AgAlSiTe4 [I-4, tetragonal] by r2SCAN+rVV10 → net magnetization 0.00 μB per atom
NbAu [Cmme, orthorhombic] by r2SCAN meta-GGA → net magnetization 0.00 μB per atom
Y2Ga3 [I4/mmm, tetragonal] by r2SCAN meta-GGA → net magnetization 0.00 μB per atom
AlSiTe3 [P-31m] by r2SCAN+D4 → net magnetization 0.00 μB per atom
Sr2Cu3O4Cl2 [I4/mmm, tetragonal] by r2SCAN meta-GGA (remark: the magnetic order is undecided) → net magnetization 0.09 μB per atom
YNi2Ge3 [I4/mmm] by r2SCAN meta-GGA → net magnetization 0.00 μB per atom
ordered Sc2Te2.5S0.5 [C2/m, monoclinic] by r2SCAN+rVV10 → net magnetization 0.00 μB per atom
K2Ti2O5 (potassium dititanate) [C2/m, monoclinic] by r2SCAN meta-GGA → net magnetization 0.00 μB per atom
Sc2CoAgSn2 [P3m1] by r2SCAN+rVV10 → net magnetization 0.00 μB per atom
Cs4Rb2O [P21/m, monoclinic] by r2SCAN meta-GGA → net magnetization 0.00 μB per atom
Ag2HgSiSe2S2 [Pmn21] by r2SCAN meta-GGA → net magnetization 0.00 μB per atom
Na4UO5 [I4/m] by r2SCAN+rVV10 → net magnetization 0.00 μB per atom
SrCu4Si [Cmmm, orthorhombic] by r2SCAN meta-GGA → net magnetization 0.00 μB per atom
VSCl [C2/m, monoclinic] by r2SCAN+U+rVV10 → net magnetization 0.67 μB per atom
ScIn3O6 [R3, rhombohedral] by r2SCAN+rVV10 → net magnetization 0.00 μB per atom
scheelite-type lithium gadolinium molybdate [I-4, tetragonal] by r2SCAN+U (remark: the magnetic order is undecided) → net magnetization 0.58 μB per atom